DFT results

rVV10 gives YClBr₂ (#12) a bulk modulus of 12 GPa. MACE-MPA-0 (machine-learned potential) predicts that Cu3NiTe4 (P-43m) has a formation energy of -0.1 eV per atom. PBEsol+DMFT predicts that Mn₃SnC (#63) has a largest lasting moment of a d shell in the paramagnet of 2.767 μB and a largest instantaneous moment of a d shell of 3.124 μB. MGGAC gives a (10-10)-oriented Y₃As₂Bi surface (#164) (14.3-Å-thick slab) a density of states within about 0.2 eV of the Fermi level of 0.161 states/eV per atom. DFT-HSE06 gives Ba₄Pb₂HfO₈ (#139) a density of 7.137 g/cm³, a mean distance to the nearest neighbour of 2.396 Å, a lattice constant a of 7.512 Å, a lattice constant c of 10.47 Å, a mean distance from Ba to its 6 nearest neighbours of 2.678 Å and a mean distance from Pb to its 6 nearest neighbours of 2.676 Å. optB88-vdW predicts that a (001)-oriented Y₂Al surface (#62) (14.1-Å-thick slab) has a work function of 3.0 eV. DFT-r2SCAN predicts that a neutral Nb vacancy (site 2 of 3) in Zr2Nb5C3 (R-3m) (40-atom cell) has a density of states within about 0.4 eV of the Fermi level of 0.685 states/eV per atom. DFT (LDA) gives a (100)-oriented MgNiSi surface (#129) (9.6-Å-thick slab) a work function of 4.5 eV. DFT-PBEsol gives a Ga-for-Au substitution (GaAu) in Ni₃AuO (#221) (1/7 substitution) a substitution energy of -0.9 eV. DFT-r2SCAN gives a Pt-for-Zn substitution (PtZn) in B1 zinc monoxide (1/27 substitution) a substitution energy of 4.2 eV. DFT-HSE06 gives the (111) surface of USn3 (Pm-3m) (7.9 Å film) (remark: not the ground state) a spin polarisation near the Fermi level of -2.70 % and a largest spin moment on one atom of 2.510 μB. DFT-PBEsol predicts that a (010)-oriented Y₆Bi₅Te surface (#12) (6.6-Å-thick slab) has a work function of 3.8 eV.